## F diffusion along the Σ17 (530)[001] symmetric tilt grain boundary in bcc W
GGA-PBEsol results
remark: the same calculation in r2SCAN missed its lab check
E$_{segr}$ vs the solute in its ground-state site in bulk W (<0 = bound): -2.83 eV